First-principles data

(11-20) zinc silicon nitride surface [No. 156], 6.1 Å thick layer by DFT (PBE) -> computed band gap E_g 1.27 eV
hafnium orthosilicate [No. 3] by DFT (PBEsol) -> computed band gap E_g 4.73 eV [experiment: HfSiO4 (amorphous): band gap 6.0 eV]